DFT results

With r2SCAN+rVV10, we obtain for Ti-doped polar orthorhombic HfO2 (Pca2₁) with Ti on 6.25% of cation sites (in-plane cell vectors of the polar phase's (111) plane scaled by -2% biaxial strain, own orientation of lowest energy, one special quasi-random Hf30Ti2O64 cell) a mean Bader net atomic charge on titanium of 2.36 e, a mean Bader net atomic charge on hafnium of 2.73 e and a mean Bader net atomic charge on oxygen of -1.35 e. Calculations on Ti-doped polar orthorhombic Hf0.5Zr0.5O2 (Pca2₁) with Ti on 12.5% of cation sites (in-plane cell vectors of the polar phase's (111) plane scaled by +2% biaxial strain, own orientation of lowest energy, one special quasi-random Hf14Zr14Ti4O64 cell) with r2SCAN+rVV10 yield a mean Bader net atomic charge on titanium of 2.36 e, a mean Bader net atomic charge on hafnium of 2.73 e, a mean Bader net atomic charge on zirconium of 2.69 e and a mean Bader net atomic charge on oxygen of -1.33 e.